| formula | symmetry | system | functional | remark | result |
|---|---|---|---|---|---|
| Sn2GeSi | R3m | - | PBEsol | - | electronic density of states near the Fermi level (within about 0.2 eV) 0.188 states/eV per atom; mean magnitude of the group velocity on the Fermi surface 4.949 10⁵ m/s |
| ordered W0.5Mo0.5S2 | Pmmn | isolated sheet, 2 monolayers | PBE+D3(BJ) | - | VBM depth below vacuum 5.4 eV |
| ordered Ga0.5Al0.5Sb | P-4m2 | substitutional Pb impurity at the Ga site, sublattice concentration 1/8 | BLYP | doubtful: it includes the strain energy of another functional's geometry | substitution energy E_sub 1.0 eV |
| HfTaN2(11-20) surface | P-6m2 | 6.1 Å thin film | PBE | - | work function 4.0 eV |
| NbAs (niobium arsenide) | I41md | (110) facet, 7.3 Å thin film | LDA | doubtful: it includes the strain energy of another functional's geometry | specific surface energy 2.3 J m⁻² |
| FeCoPtNi9 | P3m1 | - | EAM (force field) | - | speed of sound (shear waves, polycrystal) 2.678 km s⁻¹; Debye characteristic temperature from elastic data 400.9 K |
| K2BiNbO6 | Fm-3m | substitutional F impurity at the O site, sublattice concentration 1/18 | PBE | - | unit-cell edge length a 8.329 angstrom; average nearest-neighbor distance at the 2-coordinate dopant site 2.211 angstrom; relative variation of the volume per atom 2.965 % |
| K2NaCoF6 | F-43m | - | PBE+U | - | highest spin moment of any atom 3.235 μ_B |